Simulation summary

| compound | case | method | remark | electron affinity (EA) [eV] |
|---|---|---|---|---|
| ordered Ga$_{0.5}$Al$_{0.5}$Te | freestanding sheet, isotropic in-plane strain of +1.6% | r²SCAN | doubtful | 3.63 |
| HfS$_{2}$ | freestanding sheet | HSEsol | - | 4.97 |